Calculated properties

compound & symmetry & case & theory & remark & result \\
\hline
LaAgAl3 & I4mm, #107 & - & r2SCAN+D3(BJ) & - & D(E) averaged from about 0.4 eV below to about 0.4 eV above EF 0.277 states/eV per atom \\
Sc4IrCuZn2 & R-3m & Ca substituting for Sc (next to 1 Cu, 3 Ir and 4 Zn), 1 in 16 & DFT (r2SCAN) & doubtful: the average over energy may be far from the value at the Fermi level itself, and can even change the other way & D(E) averaged from about 0.4 eV below to about 0.4 eV above EF 0.578 states/eV per atom \\
orthorhombic TiNiSi & Pnma & - & DFT (r2SCAN) & - & D(E) averaged from about 0.4 eV below to about 0.4 eV above EF 0.474 states/eV per atom \\
NbWS2Se2 & P-6m2, #187 & - & optB88-vdW & doubtful & D(E) averaged from about 0.4 eV below to about 0.4 eV above EF 0.402 states/eV per atom \\
ordered Ga0.5Al0.5 & R-3m, #166 & Sn_{Al}, 1-in-16 replacement & DFT (LDA) & doubtful & D(E) averaged from about 0.4 eV below to about 0.4 eV above EF 0.412 states/eV per atom \\
BaTiGe & P4/nmm, #129 & (001) biaxial strain, ε∥ = -1.6% & DFT-PBEsol & - & D(E) averaged from about 0.4 eV below to about 0.4 eV above EF 1.195 states/eV per atom \\
ordered Ta1.5Nb1.5W & Pmmm, #47 & - & DFT (r2SCAN) & - & D(E) averaged from about 0.4 eV below to about 0.4 eV above EF 1.055 states/eV per atom; alloy formation enthalpy from the Pmmm parent compounds Ta3W5 and Ta3Nb5 17.77 meV/atom \\
ordered TiS0.5Se1.5 & P3m1, #156 & - & r2SCAN+rVV10 & - & D(E) averaged from about 0.4 eV below to about 0.4 eV above EF 0.236 states/eV per atom \\
Ge3C & P3m1, #156 & neutral v_{C}, 36 atoms/cell & GFN1-xTB (tight binding) & - & D(E) averaged from about 0.4 eV below to about 0.4 eV above EF 0.221 states/eV per atom \\
titanium (Ti) & Cmmm, #65 & Hf_{Ti} (14-fold site), 2.78% Hf-doped, under +3% (10-10) epitaxial strain & DFT-PBE & - & D(E) averaged from about 0.4 eV below to about 0.4 eV above EF 1.211 states/eV per atom \\
NbSiC2 & Cm, #8 & Sb_{Si} (site 2 of 2), ε_biaxial = +1.2%, strain plane (11-20) in the ordered-cell basis, Sb doping level 25% & DFT-PBEsol & - & D(E) averaged from about 0.4 eV below to about 0.4 eV above EF 0.322 states/eV per atom \\
C15 LuFe2 & - & Ru_{Fe}, 1-in-16 replacement & DFT-PBE & - & D(E) averaged from about 0.4 eV below to about 0.4 eV above EF 0.927 states/eV per atom; near-EF spin polarization -10.56 %; total spin moment ms of the cell 24.05 Bohr magnetons; largest atomic spin magnetic moment 1.908 Bohr magnetons \\